DFT results

| compound | case | method | remark | adsorbate binding energy (negative = attractive) [eV] | weakening of adsorption relative to the clean surface (positive if weaker) [eV] |
|---|---|---|---|---|---|
| CH₃ adsorbate on the RhAl(110) slab with mixed Al–Rh termination and a pre-existing Al adlayer of 15.8 atoms/nm² | simulation cell of 1.01 nm² in the surface plane | optB88-vdW//rev-vdW-DF2 | the same calculation in rev-vdW-DF2 missed its lab check on clean surfaces; the surface itself rearranges | -2.45 | -0.62 |
| CoH(PF₃)₄ adsorbate on the Si termination of CoSi₂(111) with an existing N(CH₃)₂ adlayer (2.7 N(CH₃)₂ nm⁻²) | simulation cell of 1.49 nm² in the surface plane | RPBE//rev-vdW-DF2 | the same calculation in rev-vdW-DF2 missed its lab check on clean surfaces | 0.62 | 0.35 |